DFT results

gadolinium(III) oxide(0001) surface (#167), slab thickness = 7.5 Å; PBEsol; magnetic moment 2.80 μB per atom